First-principles data

Within r2SCAN meta-GGA, orthorhombic Ni2Sb in #62 is found to have a theoretical energy band gap of 0.00 eV.
rhombohedral Bi3LaCa3 in #161 was studied in r²SCAN+rVV10, where its net magnetization equals 0.00 Bohr magnetons per atom.
Within r2SCAN meta-GGA, TmNi4In in F-43m is found to have a density of 10.34 g/cm³, an energy relative to the most stable decomposition products of -42 meV/atom and a density of states at the Fermi level of 0.75 per eV per atom.
trigonal SrNa2O2 in #164 was studied in HSE06 hybrid DFT, where its theoretical smallest valence-to-conduction band separation at the same k-point equals 4.27 eV.
Within VASP (PBEsol with hybrid band edges), AlSb, doped with 10^20.62 cm⁻³ Zn and 10^20.3 cm⁻³ Te, grown at 700 °C with anion share 0.9 is found to have a log₁₀ of the hole density in cm⁻³ of 19.88, an acceptor level EA of 0.0335 eV and a thermodynamic supersaturation of 0.114 eV.
Within GGA-PBE, cubic GaPt2Li in #225 is found to have a density of 13.94 g/cm³, an energy relative to the most stable decomposition products of -90 meV/atom, a cohesion energy of 4.54 eV atom⁻¹ and a density of states at the Fermi level of 0.55 per eV per atom.
Within our DFT code (PBEsol), Si: silicon with 1 P and 2 Sb added, and 4 Si removed, in charge state +2, structure 8324c8 is found to have an energy change from the start of 0.00 eV.
Within HSE06 hybrid DFT, hexagonal Hg3Ag4Y6O14 in #176 is found to have a theoretical energy band gap of 3.85 eV.
The H(i) defect in cubic Rh2MgGe in #225 was studied in r2SCAN meta-GGA, where its single-atom hydrogen binding energy in the host equals -0.95 eV, its excess volume of the cell with one added H atom over the pristine cell equals 5.7 Å³ and its ΔM_tot of the cell on adding one H atom equals 0.00 μB.
trigonal LiNaB2C2 in #164 was studied in r2SCAN meta-GGA, where its volume per atom equals 8.5 Å³ per atom.
triclinic TaS2Br2 in #2 was studied in HSE06+D3, where its theoretical energy band gap equals 2.35 eV.
Within HSE06 hybrid DFT, orthorhombic Sc2CaSe4 in #62 is found to have a theoretical energy band gap of 1.75 eV.
tetragonal AuPb3S4 in #139 was studied in r²SCAN+rVV10, where its density equals 7.81 g/cm³ and its cohesion energy equals 3.68 eV atom⁻¹.
Within HSE06 hybrid DFT, Ca2BiBr in R-3m is found to have a theoretical smallest valence-to-conduction band separation at the same k-point of 1.08 eV.
Within GGA-PBE, the (100) surface of La3Y in Pm-3m is found to have a surface energy per unit area of 0.79 J m-2.
rhombohedral lithium zinc vanadate in #146 was studied in r2SCAN meta-GGA, where its enthalpy of formation equals -2.33 eV atom⁻¹.
Within our DFT code (PBEsol), WSe2: monolayer WSe2 with 2 Nb added, and 1 Se and 2 W removed, structure 13115a is found to have an energy change from the start of -0.06 eV.
Within r2SCAN meta-GGA, hexagonal CoMn2Ge2 in #187 is found to have a density of 7.14 g/cm³, a cohesion energy of 3.95 eV atom⁻¹ and a density of states at the Fermi level of 0.412 per eV per atom.
Within r²SCAN+rVV10, trigonal LiAsTeO6 in #149 is found to have an electron DOS mass of 0.49 mₑ, a minimum directional electron effective mass of 0.41 mₑ, a m*e along the heaviest axis of 0.72 mₑ, a vertical energy gap from the conduction band edge to the next band up of 2.33 eV, a density of states effective mass of holes mdh of 8.09 mₑ and a minimum eigenvalue of the hole effective-mass tensor of 1.95 mₑ.
Within VASP (PBE), TiN on 2.1 nm HfO2 and 0.5 nm SiO2, cap plane with 1 Ta, oxygen plane with 3 N, contact plane with 4 Hf is found to have a threshold gate voltage of -0.279 V, a log10 gate leakage of -1.54 A/cm², a Qch/q of 18.2 10¹²/cm² and a Φm,eff of 3.92 eV.
Within r2SCAN meta-GGA, cubic Ba2Rb2Te3 in #199 is found to have a volume per atom of 42.3 Å³ per atom.
beryllium-doped BAs with a dopant concentration of 10^19.2 cm⁻³, annealed at 575 °C after growth at 825 °C, an anion share of 1 and a hydrogen partial pressure of 10^−3.5 bar was studied in VASP (PBEsol with hybrid band edges), where its log₁₀ of the hole density in cm⁻³ equals 19.20 and its thermodynamic supersaturation equals 0.0782 eV.
WS2 grown at 1000 °C with anion share 0.8, incorporating 20% MoS2 and 10^20.6 niobium atoms per cm³ was studied in HSE06 defect energies with mass action (remark: in holes, at the solubility limit), where its log10 of the doping limit in cm⁻³ equals 20.58.
Within r²SCAN-D4, TON-framework SiO2 containing 3 –CF2– bridges is found to have a volumetric elastic modulus of 27.1 GPa and a host–guest binding energy for H2O of 38.6 kJ/mol.
The (111) surface of BaRh2 in Fd-3m was studied in GGA-PBE, where its work function φ equals 2.13 eV.
tetragonal PtTa2 in #129 was studied in r2SCAN meta-GGA, where its volume per atom equals 17.1 Å³ per atom.
tetragonal ZrYSb in #139 was studied in r2SCAN meta-GGA, where its volume per atom equals 25.4 Å³ per atom.
Within GGA-PBE, CaTaN2 in R-3m is found to have a net magnetization of 0.00 Bohr magnetons per atom.
A (101) slab of orthorhombic AlAuCa in #62 was studied in GGA-PBE, where its work function φ equals 2.82 eV.
A (0001) slab of hexagonal Cu5Pd2 in #191 was studied in GGA-PBE, where its surface energy per unit area equals 1.32 J m-2.
TbNiBN in P4/nmm was studied in r2SCAN meta-GGA, where its enthalpy of formation equals -1.22 eV atom⁻¹.
AlIn3Sb4 deformed to −2% strain was studied in VASP (HSE06, coarse mesh), where its radiative recombination rate constant B equals 1.85 10⁻¹⁰ cm³/s, its log₁₀ Cn (direct Auger) equals -27.86 cm⁶/s and its height of the lowest X or L conduction-band minimum equals 0.256 eV.